crystal & space group & case & theory & remark & result \\
\hline
Al2PdIr2CoTi2 & P-4m2 & - & r2SCAN with spin–orbit coupling & - & orbital moment of Co for c-axis magnetisation 0.029 Bohr magnetons; local orbital moment on Co for spin quantisation along the a axis 0.031 Bohr magnetons \\
KCe2InBr8 (potassium cerium indium bromide) & P2/m & - & r2SCAN+U shifted to the HSE06 gap & - & n(589 nm) at 39° from the a axis 1.76; refractive index at 589 nm for light polarized along b 1.82; 589 nm refractive index for polarization 41° off the c-axis 1.88 \\
RhPt3Sb8 & R-3 & - & r²SCAN & - & EFG Vzz (Pt) -5.79 ×10²¹ V/m²; asymmetry parameter of the electric field gradient at Pt 0.19 \\
Fm-3m PbF2 (111) grown on P6_3/mmc SrCuAs (0001) & - & - & r2SCAN+rVV10 with HSE06 band edges & this method missed its lab check & conduction-band offset (PbF2 minus SrCuAs) 0.40 eV \\
HfNiIrIn & F-43m & 193Ir Mössbauer spectrum & r²SCAN & - & quadrupole splitting (QS) at the Ir site 0.13 mm/s; EFG Vzz (Ir) 0.86 ×10²¹ V/m²; asymmetry parameter of the electric field gradient at Ir 0.00 \\
ordered CdTe0.75S0.25 & Pmm2 & - & r2SCAN+rVV10 & - & rms vibrational amplitude of S in the a direction at 298 K 0.123 Å; r.m.s. amplitude of vibration of sulfur parallel to the b axis at 298 K 0.128 Å; root mean square atomic displacement (S, ∥ c, 298 K) 0.138 Å \\
Cd2Si2AsP3 & C2 & - & r²SCAN & - & rms vibrational amplitude of cadmium along a single axis at T = 0 K 0.044 Å; rms vibrational amplitude of silicon along a single axis at T = 0 K 0.048 Å; rms vibrational amplitude of arsenic along a single axis at T = 0 K 0.041 Å; rms vibrational amplitude of phosphorus along a single axis at T = 0 K 0.049 Å \\
V-Co-Ga compound VCo2Ga3 & P4/mmm & - & r2SCAN with spin–orbit coupling & - & local orbital moment on Co for spin quantisation along the a axis 0.048 Bohr magnetons \\
SrSO4 & P6_422 & 300 K & r²SCAN & - & median phonon group velocity (heat-carrying modes, minimum-κ direction) 2.2 km s⁻¹ \\
RhIrIn2 & Pmmm & - & r²SCAN & - & asymmetry parameter of the electric field gradient at Rh 0.21; EFG Vzz (Ir) 9.79 ×10²¹ V/m²; asymmetry parameter of the electric field gradient at Ir 0.02; magnitude of the Ir quadrupole coupling constant 193 MHz; highest nuclear quadrupole resonance frequency of iridium 96.6 MHz \\
Mn-Ir compound MnIr5 & Amm2 & - & r2SCAN with spin–orbit coupling & - & magnetocrystalline anisotropy constant 2.50 MJ/m³; E_MCA 1.3 meV per magnetic atom \\
MnTiS3O12 & R3c & 300 K & r2SCAN+U & - & percent 4-phonon contribution to τ⁻¹ of heat-carrying phonons 10; tunnelling contribution as a percentage of thermal conductivity 27 \\
RbCu2VS4 (rubidium copper vanadium sulfide) & Ama2 & Dy dopant on a Cu site, Wyckoff 4b, (x, y, z) = (0.25, 0.4, 0.25) & r2SCAN with HSE06 band edges & further charges may be stable & ZPL (h⁺ capture at q = 0) 1.18 eV; structural relaxation energy after a defect of charge 0 captures a hole 0.31 eV; average phonon energy for hole capture in charge state 0 30 meV; PL peak position for radiative hole capture by the 0 charge state 0.87 eV; PL FWHM (300 K, hole capture, initial charge 0) 0.31 eV \\
Rh-Ir-Cu compound RhIr2Cu & C2/m & - & r²SCAN & - & EFG Vzz (Ir) 6.14 ×10²¹ V/m²; asymmetry parameter of the electric field gradient at Ir 0.14; magnitude of the Ir quadrupole coupling constant 121 MHz; highest nuclear quadrupole resonance frequency of iridium 60.8 MHz \\
BaSrAg2Te2F2 & P4mm & K on Ba's site, in the growth that favours it most & r2SCAN with HSE06 band edges & - & defect formation energy with EF halfway between the VBM and CBM -0.37 eV \\
ZrFeCoGe2 (zirconium iron cobalt germanide) & I-4m2 & - & r2SCAN with spin–orbit coupling & - & orbital moment of Fe for c-axis magnetisation 0.059 Bohr magnetons; local orbital moment on Fe for spin quantisation along the a axis 0.073 Bohr magnetons \\